Calculated properties

We ran MACE-MPA-0 (machine-learned potential) on NaBiO2 [R-3m] and found that its lowest zone-center optical phonon frequency (negative if imaginary) is -46.97 1/cm.

We ran GGA-PBEsol on ScInN2 [P3m1] (-0.75% biaxial strain in the (0001) plane) and found that its lowest zone-center optical phonon frequency (negative if imaginary) is 117.8 1/cm and its mean electronic dielectric constant ε_∞ is 6.886.

We ran EAM (force field) on Mo3W [Pmma] and found that its lowest zone-center optical phonon frequency (negative if imaginary) is 105.0 1/cm.

We ran GGA-PBEsol on a 2D sheet of WAsBr (biaxial strain ε_∥ = +1%) and found that its lowest zone-center optical phonon frequency (negative if imaginary) is 141.5 1/cm.

We ran GGA-PBE on WMoO6 [P4mm] (-2.4% biaxial strain in the (001) plane) and found that its lowest zone-center optical phonon frequency (negative if imaginary) is -904.0 1/cm.

When magnesium monoxide [P4_2/mnm] is calculated with rigid-ion Morse (force field), the lowest zone-center optical phonon frequency (negative if imaginary) is 71.18 1/cm.

When In2Ga3P5 [R3m] is calculated with GGA-PBEsol, the lowest zone-center optical phonon frequency (negative if imaginary) is 42.97 1/cm.

We ran r²SCAN on zirconium(III) nitride [P6_3/mmc] (-0.5% axial strain in the [0001] direction) and found that its lowest zone-center optical phonon frequency (negative if imaginary) is 176.8 1/cm.

In experiments on ZrO2 (phase not stated), the electronic permittivity is 4.8 (refractive index squared), the refractive index is 2.19 and the size of the birefringence is 0.07. When ZrO2 [P3121] is calculated with GGA-PBEsol, the lowest zone-center optical phonon frequency (negative if imaginary) is 24.85 1/cm, the mean electronic dielectric constant ε_∞ is 2.857, the long-wavelength index of refraction (isotropic average) is 1.690 and the birefringence (n_e − n_o) is 0.024.

We ran PET-OMat-S (machine-learned potential) on BiGaCu6 [P-6m2] and found that its lowest zone-center optical phonon frequency (negative if imaginary) is 58.60 1/cm.

We ran GGA-PBEsol on GeO2 [P6422] (on the lattice of TiO2) and found that its lowest zone-center optical phonon frequency (negative if imaginary) is 89.45 1/cm.

We ran GFN1-xTB (tight binding) on Ga4PAs2Sb [Amm2] and found that its lowest zone-center optical phonon frequency (negative if imaginary) is 26.22 1/cm.

When GeS [R3m] is calculated with rev-vdW-DF2, the lowest zone-center optical phonon frequency (negative if imaginary) is 113.4 1/cm.

When Ge3Si [P-6m2] (+2% strain along the [0001] axis, no transverse cell relaxation) is calculated with LDA, the lowest zone-center optical phonon frequency (negative if imaginary) is 54.69 1/cm.

When GaInP2 [P3m1] ((0001) plane strained biaxially by -4.5%) is calculated with GGA-PBEsol, the lowest zone-center optical phonon frequency (negative if imaginary) is 40.52 1/cm.

When Ba2OCl2 [Cmmm] (on the lattice of Ba2OBr2) is calculated with GGA-PBE, the lowest zone-center optical phonon frequency (negative if imaginary) is -42.89 1/cm and the mean electronic dielectric constant ε_∞ is 3.208.